| Compound | Case | Theory | Remark | Lowest principal static permittivity | Middle principal static permittivity | Highest principal static permittivity |
|---|---|---|---|---|---|---|
| rutile TiO2 with 2 Ga for Ti and 1 W for Ti in 16 formula units | lowest arrangement found, stress-free, space group Fmm2, the ideal rutile cell's axes a ≤ b, single domain at 0 K and fixed strain | DFT (LDA) | the same calculation in r2SCAN+rVV10 missed its lab check; functionals disagree over twofold along one direction; undoped rutile TiO2 comes out much too soft | 153 | 156 | 207 |
| (Y, P) co-doped rutile TiO2 with 1 Y and 1 P on Ti sites in 16 formula units | most stable configuration found, fully relaxed cell, P1 symmetry, parent rutile axes a ≤ b, monodomain response at 0 K and fixed strain | r²SCAN+rVV10 with PBEsol's Born charges and ε∞ | this method missed its lab check; the rutile cell can't hold a distortion that may lower it; the cell is polar, so this may be a frozen ferroelectric's response; undoped rutile TiO2 comes out much too soft | 104 | 135 | 223 |
| (La, Na) co-doped SrHfO3 perovskite (1 La and 1 Na on Sr sites per 8 f.u.) | most favorable arrangement found, cell and ions relaxed, space group Pm, pseudo-cubic axes with a ≤ b ≤ c, monodomain fixed-strain response at 0 K | r²SCAN+rVV10 with PBEsol's Born charges and ε∞ | this method missed its lab check; its force constants are noisier than usual | 25.8 | 26.6 | 30.1 |
| a (111) superlattice of perovskite SrZrO3 and BaZrO3 | 3 and 1 cation planes in turn, stress-free, space group P21, pseudocubic axes a ≤ b ≤ c, single domain at 0 K and fixed strain | DFT (LDA) | not checked against measurements; the cell is polar, so this may be a frozen ferroelectric's response | 31.6 | 36.8 | 37.6 |